Calculated properties

Crystal, Space group, Case, Functional, Remark, Result
beta-Ga2O3, C2/m, Ca on Ga's site next to Zr on Ga's site, HSE06, -, "binding energy E_b (Fermi level at the host's own trapped hole's level, energy cost of separating the pair) 0.06 eV; binding energy E_b (Fermi level in the middle of the gap, energy cost of separating the pair) 0.55 eV; binding energy E_b (Fermi level at the conduction band minimum, energy cost of separating the pair) 0.55 eV; binding energy E_b (neutral pair from neutral constituents, energy cost of separating the pair) 3.97 eV"
Er2Ge2O7, P41212, Er on Ge's site, DD-RSH-CAM, further charges may be stable; 4f levels left out, acceptor level (0/-) above E_v 2.85 eV; acceptor level (0/-) below E_c 4.71 eV